DFT results

According to DD-r2SCAN, B at an interstitial site (B(i)) in monoclinic hafnium oxide [No. 14] (overall spin moment 1 μB when the defect charge is +2, 0 μB when it is +1, metastable arrangement when it is +2) (remark: one charge is never the lowest (negative U)) has a (2+/1+) CTL above the VBM of 3.56 eV and a (2+/1+) CTL below the CBM of 3.02 eV.

At the HSE06 level, As_Se in free-standing monolayer 1T-ZrSe2 (remark: depends on the cell's size; such values missed their lab check) shows a (2+/1+) CTL above the VBM of -0.14 eV, a (2+/1+) CTL below the CBM of 1.35 eV and a defect level ε(+2/+1) with respect to the vacuum level of -6.32 eV.

At the DD-RSH-CAM level, H on O's site in cubic Sc2O3 [Ia-3] (remark: the host's gap may be too wide; this method missed its lab check) shows a (1+/0) CTL above the VBM of 6.10 eV, a (1+/0) CTL below the CBM of 1.18 eV, a (0/1-) CTL above the VBM of 6.41 eV and a (0/1-) CTL below the CBM of 0.87 eV.

At the G0W0 from r2SCAN + r2SCAN relaxation energies level, Ta at an interstitial site (Ta(i)) in rutile tin dioxide (remark: a lower state may be missing; spin-orbit coupling matters here, and is left out; less sure for a partly filled d or f shell; an unsure finite-size correction; the host's gap may be too narrow; not converged with the cell's size; not checked against measurements) shows a (5+/3+) CTL above the VBM of 2.26 eV.

At the r2SCAN with HSE06 band edges level, Ga on Ta's site in ferroelectric LiTaO3 [R3c] (remark: the host's gap is unsure; the carriers probably lie mostly on the host's atoms) shows a (3+/2-) CTL above the VBM of 1.33 eV and a (3+/2-) CTL below the CBM of 4.11 eV.

At the r2SCAN level, P replacing O (PO) in rock-salt magnesium oxide (spin magnetic moments of 1 and 0 μB in charge states +4 and +3, respectively) (remark: it has rearranged away from the named sites; one charge is never the lowest (negative U); an unsure charge correction; this method missed its lab check) shows a (4+/3+) CTL above the VBM of 0.51 eV and a (4+/3+) CTL below the CBM of 5.19 eV.

According to rev-vdW-DF2, a freestanding InSe monolayer with one Se atom replaced by OH (remark: such values missed their lab check) has a (1+/0) CTL above the VBM of 0.99 eV, a (1+/0) CTL below the CBM of 0.47 eV, a defect level ε(+1/0) with respect to the vacuum level of -5.17 eV, a (0/1-) CTL above the VBM of 1.69 eV, a (0/1-) CTL below the CBM of -0.23 eV and a defect level ε(0/-1) with respect to the vacuum level of -4.47 eV.

According to HSE06 on r2SCAN geometries, an extra Ge atom in amorphous SiO2 (mean over cells' lowest sites) (remark: not checked against measurements; a learned potential made the glass; charge or spin leaves the guest in some cells; an electronic state is unsure; this method may prefer other sites; inside a band) has a (3+/2+) CTL above the VBM of -0.80 eV.

According to HSE06 on r2SCAN geometries, indium interstitial in methylated silica glass (SiCOH) with two methyls per three silicon atoms (averaged over cells with only the lowest-energy site of each counted) (remark: not checked against measurements; the glass is a bond-switching model) has a (2+/1+) CTL above the VBM of 0.02 eV and a (1+/0) CTL above the VBM of 5.17 eV.

At the HSE06 level, vanadium (V, which isn't a vacancy) on Zn's site in ZnInGaO4 [R3m] (remark: less sure for a partly filled d or f shell; the host's gap may be too narrow; this method missed its lab check) shows a (3+/2+) CTL above the VBM of 1.55 eV, a (3+/2+) CTL below the CBM of 1.49 eV, a (2+/1+) CTL above the VBM of 2.05 eV and a (2+/1+) CTL below the CBM of 0.98 eV.

At the r2SCAN level, interstitial oxygen in amorphous indium gallium zinc oxide (In:Ga:Zn = 1:1:2) (at a site where it rests at charge 0 as a peroxide ion, with O bonded to In at 2.17 Å, Zn at 2.25 Å, In at 2.31 Å, and O bonded to Zn at 1.95 Å, In at 2.12 Å) (remark: a learned potential made the glass; not checked against measurements, and a related check on crystals missed; one site in one model) shows a (0/2-) CTL above the VBM of 0.36 eV.

At the DD-r2SCAN level, the O-P pair (O(i)–P(Si)) in β-silicon nitride (global-minimum configuration found for each charge state) (remark: the pair may not be bound; not checked against measurements) shows a (1+/0) CTL above the VBM of 1.62 eV, a pressure dependence of the (+1/0) level above EV, d(ET − EV)/dP of -8 meV/GPa and a ∂(E_CBM − ε(+1/0))/∂P of 22 meV/GPa.

At the rev-vdW-DF2 level, F on Te's site in free-standing monolayer 2H-WTe2 (remark: such values missed their lab check) shows a (1+/0) CTL above the VBM of 0.53 eV, a (1+/0) CTL below the CBM of 0.57 eV, a defect level ε(+1/0) with respect to the vacuum level of -4.37 eV, a (0/1-) CTL above the VBM of 0.87 eV, a (0/1-) CTL below the CBM of 0.22 eV and a defect level ε(0/-1) with respect to the vacuum level of -4.02 eV.

At the r2SCAN+rVV10 + spin-orbit coupling level, Ru on Hf's site in free-standing monolayer 1T-HfS2 (remark: such values missed their lab check) shows a (1+/0) CTL above the VBM of -0.07 eV, a (1+/0) CTL below the CBM of 1.63 eV, a defect level ε(+1/0) with respect to the vacuum level of -6.71 eV, a (0/1-) CTL above the VBM of 0.63 eV, a (0/1-) CTL below the CBM of 0.93 eV and a defect level ε(0/-1) with respect to the vacuum level of -6.01 eV.

According to r2SCAN with HSE06 band edges + a hydrogenic model with r2SCAN's band mass, Na at an interstitial site (Na(i)) in tetragonal germanium dioxide (remark: a lower state may be missing; the host's gap may be too narrow) has a (1+/0) CTL above the VBM of 3.73 eV and a (1+/0) CTL below the CBM of 0.02 eV.

At the HISS level, Ir replacing In (IrIn) in zinc-blende indium phosphide [No. 216] (spin magnetic moments of 2 and 3 μB in charge states 0 and -1, respectively) (remark: the spin is unsure; this method missed its lab check) shows a (0/1-) CTL above the VBM of 1.09 eV and a (0/1-) CTL below the CBM of 0.63 eV.

According to HSE06 + a hydrogenic model with r2SCAN's band mass, Si on As's site in cubic BAs [F-43m] (remark: not checked against measurements) has a (0/1-) CTL above the VBM of 0.07 eV and a (0/1-) CTL below the CBM of 1.75 eV.

According to r2SCAN, Mg on Si's site in diamond cubic Si [Fd-3m] (net spin 3 μB at charge +1 and 2 μB at charge 0) (remark: the spin is unsure; one charge would lose its carrier to a band; this method missed its lab check) has a (1+/0) CTL above the VBM of 0.00 eV and a (1+/0) CTL below the CBM of 0.77 eV. As measured, Si (Fd-3m) has a defect level below the conduction band of 108 meV (for Mg, donor, thermal ionisation energy) and a defect level below the conduction band of 0.256 eV (single crystal, for Mg, donor).

According to DD-RSH-CAM, As replacing Ba (AsBa) in tetragonal barium titanate (remark: the perfect host is probably unstable at 0 K) has a (2+/1+) CTL above the VBM of 1.28 eV and a (2+/1+) CTL below the CBM of 3.07 eV.

According to r2SCAN+rVV10, Cl on S's site beside Cl on S's site across the layer in free-standing monolayer 2H-MoS2 (remark: such values missed their lab check) has a (2+/1+) CTL above the VBM of 0.12 eV, a (2+/1+) CTL below the CBM of 1.65 eV, a defect level ε(+2/+1) with respect to the vacuum level of -6.04 eV, a (1+/0) CTL above the VBM of 1.00 eV, a (1+/0) CTL below the CBM of 0.77 eV and a defect level ε(+1/0) with respect to the vacuum level of -5.16 eV.

At the r2SCAN+rVV10 level, interstitial S inside the layer in free-standing monolayer WS2 (2H) under 2% biaxial tension (remark: the same atoms are lower as another defect; such values missed their lab check) shows a (1+/0) CTL above the VBM of 0.09 eV, a (1+/0) CTL below the CBM of 1.38 eV and a defect level ε(+1/0) with respect to the vacuum level of -5.73 eV.

According to DD-RSH-CAM, interstitial As in Dy2O3 [Ia-3] (remark: a lower state may be missing; the host's gap may be too wide; this method missed its lab check; 4f levels left out) has a (3+/1+) CTL above the VBM of 3.96 eV, a (3+/1+) CTL below the CBM of 2.77 eV, a (1+/1-) CTL above the VBM of 4.42 eV, a (1+/1-) CTL below the CBM of 2.32 eV, a (1-/3-) CTL above the VBM of 4.98 eV and a (1-/3-) CTL below the CBM of 1.76 eV.

According to dielectric-dependent range-separated hybrid r2SCAN, Ta on W's site in free-standing monolayer WSe2 (2H) under 2% biaxial tension (remark: such values missed their lab check) has a (0/1-) CTL above the VBM of 0.83 eV, a (0/1-) CTL below the CBM of 1.46 eV and a defect level ε(0/-1) with respect to the vacuum level of -5.01 eV.

At the DD-r2SCAN level, interstitial C (C(i)) in 4H-silicon carbide (overall spin moment 2 μB when the defect charge is 0, 1 μB when it is -1, metastable arrangement when it is 0) shows a (0/1-) CTL above the VBM of 2.67 eV and a (0/1-) CTL below the CBM of 0.83 eV.